At the GGA-PBE level, Sr₄SSe₃ (space group R3̄m, No. 166) (+1% uniaxial strain along [11-20], other dimensions held) shows a hole mass (harmonic mean over directions) of 0.467 m_e, an energy relative to the unstrained cell of 0.642 meV/atom and a uniaxial stress, positive in tension of 0.763 GPa.